First-principles data

Compound; System; Theory; Remark; Result
bilayer of α-In2Se3 (fourfold side down) sliding from AbBcA BcCaB to AbBcA CaAbC stacking; stacking listed bottom to top, anions in uppercase; optB86b-vdW; "not checked against measurements; rough, as the gap is nearly or fully closed; a layer's own planes slip at some shifts, so it may keep its form only by symmetry; sensitive to the choice of valence shells"; "interlayer binding energy (in AbBcA BcCaB stacking) 20.33 meV/Å²; peak interlayer shear stress (out of AbBcA BcCaB stacking) 425 MPa"
PtS2-on-GaS bilayer (parallel, AbbA BcA → AbbA CaB sliding); anion positions in capital letters, lowest plane first, strained to remove the lattice mismatch; rev-vdW-DF2; "not checked against measurements; sensitive to the choice of valence shells"; "interlayer binding energy (in AbbA BcA stacking) 17.73 meV/Å²; sliding barrier (out of AbbA BcA stacking) 19.35 meV per unit cell; sliding barrier per area (out of AbbA BcA stacking) 1.750 meV/Å²; sliding barrier (out of AbbA CaB stacking) 15.74 meV per unit cell; peak interlayer shear stress (out of AbbA BcA stacking) 427 MPa"
antiparallel bilayer of H-MoTe2 sliding from AbA BaB to AbA CbC stacking; stacking listed bottom to top, anions in uppercase; optB86b-vdW; "not checked against measurements; sensitive to the choice of valence shells"; "interlayer E_b (AbA BaB) 25.99 meV/Å²; interlayer slip barrier from AbA BaB stacking 46.58 meV per unit cell; sliding energy barrier per unit area from AbA BaB stacking 4.345 meV/Å²; sliding energy barrier from AbA CbC stacking 3.12 meV per unit cell; maximum interlayer shear stress for sliding out of AbA BaB stacking 810 MPa"
AbA BcB AbA BcB AbA polytype of 5-layer WS2; stacking listed bottom to top, anions in uppercase; r2SCAN+rVV10; not checked against measurements; binding energy per pair of adjacent layers 22.31 meV/Å²